Calculations on Ti substituting for Nb (site 3 of 4) in Ta3Nb5P8 (Amm2) (1 in 10) with HSE06 yield a calculated highest occupied to lowest unoccupied eigenvalue gap of 0.000 eV. With PBEsol, we obtain for Ru replacing Fe (Ru<sub>Fe</sub>) in AlFe<sub>2</sub>Mn (I4/mmm, #139) (site fraction 1/16) a calculated highest occupied to lowest unoccupied eigenvalue gap of 0.000 eV. Calculations on a neutral vacancy on the Au sublattice (V<sub>Au</sub>) in AuBaS<sub>3</sub>Sc (P2<sub>1</sub>/m, #11) (48-atom supercell) with rev-vdW-DF2 yield a calculated highest occupied to lowest unoccupied eigenvalue gap of 0.000 eV. With HSE06, we obtain for O substituting for N (site 1 of 2) in Ti4InN3 (P63/mmc) (16.7% O) a calculated highest occupied to lowest unoccupied eigenvalue gap of 0.000 eV. Calculations on MnI4 (P-1) with LDA (remark: doubtful: the moment doesn't fit the electron count, so bands are partly filled on this k-mesh) yield a calculated highest occupied to lowest unoccupied eigenvalue gap of 0.000 eV. With vdW-DF-cx, we obtain for substitutional Cr (Cr<sub>Ge</sub>) in Ge (P-3m1, #164) (site fraction 1/36) (remark: doubtful: the moment doesn't fit the electron count, so bands are partly filled on this k-mesh) a calculated highest occupied to lowest unoccupied eigenvalue gap of 0.000 eV. With DSH, we obtain for Ca substituting for Lu in FrLuS2 (P63/mmc) (1 in 8) a calculated highest occupied to lowest unoccupied eigenvalue gap of 0.000 eV. Calculations on Te replacing Cl (Te<sub>Cl</sub>) in AuCl<sub>2</sub>K (P6<sub>3</sub>/mmc, #194) (site fraction 1/16) with DD-r2SCANH yield a calculated highest occupied to lowest unoccupied eigenvalue gap of 3.338 eV, a M<sub>tot</sub> per cell of 1 μB and a maximum local spin moment of 0.588 μB. With HSE06, we obtain for As<sub>18</sub>BiIn<sub>17</sub> (R3m, #160) a calculated highest occupied to lowest unoccupied eigenvalue gap of 0.165 eV and a maximum local spin moment of 0.000 μB. Calculations on N substituting for C (site 1 of 4) in Ge11SiC4 (Pm) (1 in 8) with revTPSS yield a calculated highest occupied to lowest unoccupied eigenvalue gap of 0.000 eV. With HSE06, we obtain for a neutral Ge vacancy (next to 2 Ge, 1 Si and 1 Sn) in Sn4Ge3Si9 (Pm) (32-atom cell) a calculated highest occupied to lowest unoccupied eigenvalue gap of 0.000 eV. With HSE06, we obtain for a neutral vacancy on the N sublattice (V<sub>N</sub>) (site 2 of 4) in Al<sub>3</sub>Ga<sub>5</sub>N<sub>4</sub>P<sub>4</sub> (Pm, #6) (32-atom supercell) a calculated highest occupied to lowest unoccupied eigenvalue gap of 0.000 eV.